Calculated properties

Crystal & Case & Theory & Remark & ²H quadrupolar coupling constant (C_Q) [MHz] & Asymmetry parameter η of the electric field gradient tensor \\
\hline
amorphous form of InGaZnO$_4$ & H atom (neighbours Ga at 1.60 Å (which has 3 O), Zn at 2.00 Å (3 O), In at 2.40 Å (4 O); nearest O at 2.65 and 2.66 Å) at an O vacancy holding one H (charge +1; as H on metal; the missing O was bonded to 1 In, 1 Ga and 1 Zn; nearest metals Ga at 1.7 Å, Zn at 2.1 Å, In at 2.3 Å, Zn at 2.8 Å and Zn at 3.0 Å) & r2SCAN meta-GGA & such values missed their lab check, which had only other elements; a learned potential made the glass & 0.070 & 0.24 \\